DFT results

| compound | symmetry | theory | remark | mixing enthalpy with respect to P31m Si2SnGe and P31m Si2SnC [meV per atom] |
|---|---|---|---|---|
| Si6Sn3Ge2C | P3 | PBE0 | doubtful: it includes the strain energy of another functional's geometry | 36.31 |